Calculated properties

formula, space group, theory, result
KSnAs, No. 186, HSEsol, E_f -0.44 eV atom⁻¹
Rb4BiSbCl12, No. 148, r2SCAN+rVV10, E_f -1.67 eV atom⁻¹
Ti4Co7Ge6, Im-3m, r²SCAN, cell volume per atom 12.9 Å3/atom
Pt2TeCl6, No. 2, r2SCAN+D4, net spin moment 0.00 μB per atom
RhNbO4, No. 63, r²SCAN, E_f -2.04 eV atom⁻¹
Al3SbSe4, No. 12, r2SCAN+rVV10, calculated minimum direct band gap 2.01 eV
Ba4FeO5, No. 63, r2SCAN+U, mass density 5.77 g/cc; E_hull (compound itself excluded from the hull) 46 meV/atom
Cs2NiSnCl6, R-3m, r2SCAN+rVV10, calculated minimum direct band gap 1.14 eV